Calculated properties

PBEsol ΔSCF on r2SCAN+rVV10 geometries predicts that a surface Ti atom (bonded to 5 N, and to Cl of the adsorbate; 0.1 Å below the adsorbate-free surface's top heavy atom; one of 3 alike) beside the adsorbed product of the step HfCl4 → HfCl3* + Cl* on bare TiN (100) substrate (adsorption density 0.86 nm⁻²) (remark: its lab check passed, but had no case like this; the program warned about the relaxation's electronic state; its calibration, in a metal, may not carry over; the product may have lower forms) has a Ti 2p3/2 BE (vs. E_F, one-point calibration to experiment) of 454.75 eV. r2SCAN ΔSCF on r2SCAN+rVV10 geometries gives a surface Ti atom (bonded to 8 Si, and to In of the adsorbate; 0.1 Å below the adsorbate-free surface's top heavy atom) beside reacted InMe3 (split into C2H6In (on Si and Ti) and CH3 (on Si)) on bare C54-TiSi2(001) (coverage 0.64 per nm²) (remark: its lab check passed, but had no case like this; the thin slab distorts; the surface is metastable, as it has a lower form; its calibration, in a metal, may not carry over; other products may be lower) a Ti 2p3/2 BE (vs. E_F, one-point calibration to experiment) of 453.83 eV. r2SCAN ΔSCF predicts that a Ti atom (bonded to 1 O at 1.89 Å and 6 N at 2.07 to 2.33 Å; bonded to the added O; 2.1 Å into the electrode from the electrode's outer plane) at interstitial O (3.2 Å into the electrode from the electrode's outer plane) in a stack of amorphous HfO2 sandwiched between TiN(001) electrodes (remark: atoms' shifts narrowly missed their lab check; one small model of the interface; the stack has a lower, rebuilt form) has a Ti 2p3/2 BE (vs. E_F, calibrated to one measured line) of 455.31 eV and a Ti 2p CLS vs. the average BE in the defect-free electrode interior of 0.13 eV. PBEsol ΔSCF on r2SCAN+rVV10 geometries gives a Ti atom (in C9H21O3Ti; bonded to 3 O, and to N of the surface) of the adsorbed product of the step N-H* + Ti(OiPr)4 → N-Ti(OiPr)3* + iPrOH on β-Si3N4(0001) (6.0 NH2/nm², 6.0 NH/nm²) (adsorption density 0.67 nm⁻²) (remark: its lab check passed, but had no case like this; its calibration, in a metal, may not carry over; the product may have lower forms; less sure, as electrons probably drifted into a level that the hole pulls down; less sure for a transition metal in a compound) a binding energy E_b of the titanium 2p3/2 level with respect to the vacuum level of the surface without adsorbates (calibrated to one measured line) of 460.56 eV. PBEsol ΔSCF on r2SCAN+rVV10 geometries gives a Ti atom (bonded to 4 O) of gaseous tetramethoxotitanium (Ti(OMe)4) (isolated molecule) (remark: its calibration, in a metal, may not carry over; less sure for a transition metal in a compound) a Ti 2p3/2 ionization potential (IP, relative to vacuum, aligned to one experimental line) of 462.31 eV. HSE06 ΔSCF on r2SCAN+rVV10 geometries predicts that a Ti atom (in Cl2HOTi; bonded to O and 2 Cl, and to 2 O of the surface) of the adsorbed product of the step O-TiCl3* + H2O → O-TiCl2(OH)* + HCl (earlier: TiCl4 binds at O-H and loses Cl as HCl) on hydroxylated anatase TiO2(001) slab with 4.7 terminally bound OH per nm² of surface (adsorption density 0.78 nm⁻²) (remark: its lab check passed, but had no case like this; the real surface's full reconstruction is left out; its calibration, in a metal, may not carry over; the product may have lower forms; less sure, as electrons probably drifted into a level that the hole pulls down; less sure for a transition metal in a compound) has a binding energy E_b of the titanium 2p3/2 level with respect to the vacuum level of the surface without adsorbates (calibrated to one measured line) of 463.68 eV. PBEsol ΔSCF on r2SCAN geometries predicts that a Ti atom (bonded to 1 O at 1.95 Å, 1 C at 2.06 Å and 4 Al at 2.79 to 3.04 Å; in the electrode's outer plane) in a stack of amorphous HfO2 sandwiched between Ti3AlC(001) electrodes (remark: atoms' shifts narrowly missed their lab check; one small model of the interface; the stack's own moments are left out) has a Ti 2p3/2 BE (vs. E_F, calibrated to one measured line) of 454.91 eV, a Ti 2p core-level shift relative to the mean binding energy inside the electrode of 0.29 eV, an initial-state shift ΔE_B of the Ti 2p level relative to its mean in the interior of the electrode of 0.44 eV and a Ti 2p ΔBE (screening contribution, vs. electrode-interior average) of -0.15 eV. PBEsol ΔSCF on r2SCAN geometries gives a Ti atom (bonded to 5 N at 2.06 to 2.17 Å and 1 H at 2.09 Å; bonded to the added H; in the electrode's outer plane) at interstitial H (2.0 Å into the amorphous SiO2 from the electrode's outer plane) in a stack of amorphous SiO2 between TiN(001) electrodes with 1.7 more O per nm² (remark: atoms' shifts narrowly missed their lab check; one small model of the interface) a Ti 2p3/2 BE (vs. E_F, calibrated to one measured line) of 455.81 eV, a Ti 2p CLS vs. the average BE in the defect-free electrode interior of 0.26 eV, a Ti 2p core-level shift in the initial-state approximation, relative to the average for atoms inside the electrode in the absence of the defect of 0.39 eV and a final-state contribution to the Ti 2p core-level shift relative to the mean line inside the electrode without the defect of -0.13 eV. PBEsol ΔSCF on r2SCAN geometries gives a Ti atom (bonded to 3 O at 1.78 to 2.32 Å and 2 N at 1.94 to 2.05 Å; 1.7 Å from the defect's centre; 0.8 Å outside the electrode's outer plane) at a Ti vacancy (in the electrode's outer plane) in a stack of metal-insulator-metal stack of monoclinic (010) ZrO2 with (001) TiN electrodes and an additional oxygen dose of 5.5 × 10¹⁴ atoms/cm² (remark: atoms' shifts narrowly missed their lab check; one small model of the interface; includes a wider rearrangement of the stack; atoms move off their sites) a Ti 2p3/2 BE (vs. E_F, calibrated to one measured line) of 456.62 eV, a Ti 2p CLS vs. the average BE in the defect-free electrode interior of 1.13 eV, a Ti 2p core-level shift in the initial-state approximation, relative to the average for atoms inside the electrode in the absence of the defect of 0.63 eV and a final-state contribution to the Ti 2p core-level shift relative to the mean line inside the electrode without the defect of 0.50 eV.